Computed values

| crystal | symmetry | system | theory | onset of strong absorption (10 per μm) [eV] | reflectance at 589 nm [%] | refractive index at 589 nm | extinction coefficient at 589 nm | refractive index at 193 nm | extinction coefficient at 193 nm |
|---|---|---|---|---|---|---|---|---|---|
| NbInP$_2$O$_8$ | C2/m | - | r2SCANh | 4.699 | 9.564 | 1.895 | 0.000 | 2.084 | 1.126 |
| Al$_2$GaIn$_3$As$_6$ | Cm | (001) biaxial strain, ε = +1.2% | r2SCANh | 2.404 | 32.19 | 3.601 | 0.265 | 1.673 | 2.799 |
| CdLi$_2$SiSe$_4$ | Pmn2$_1$ | - | PBEsol | 3.000 | 22.77 | 2.825 | 0.027 | 2.198 | 1.756 |
| Pb3GeSe4 | I4/mmm | on the lattice of Pb3SnSe4 | GW (G₀W₀@r2SCAN) | 1.675 | 50.54 | 5.553 | 1.404 | 0.715 | 1.582 |